Computed values

Compound, Symmetry, Case, Theory, Computed band gap [eV]
Na6AsPS4Se4, P1, ε_biax = +1% in the (001) plane, HSE06@PBE, 2.00
ordered Ge0.5Si0.5O2, Cmmm, -, LDA, 2.89